Calculated properties

r2SCAN run on CuInSnSe4 in I-4 finished: energy of formation = -0.5 eV/atom
r²SCANh run on InS6Sc3 in R3 finished: energy of formation = -1.8 eV/atom